DFT results

tetragonal ordered AlP0.5Sb0.5 [#115], -0.75% uniaxial strain along [001] by PBE+D3 => me* 0.21 m₀
hexagonal SrSi2 [#191], on the lattice of SrGa2 by r2SCAN => near-Fermi-level density of states (DOS, window half-width ≈ 0.2 eV) 0.592 states/eV per atom, average band velocity magnitude at EF 6.403 10⁵ m/s, polarization-averaged intraband plasma energy 5.556 eV, ab-plane unscreened plasma frequency 6.460 eV, intraband plasma energy for polarisation parallel to the c axis 3.023 eV, direction-averaged ρλ 12.22 10⁻¹⁶ Ω m²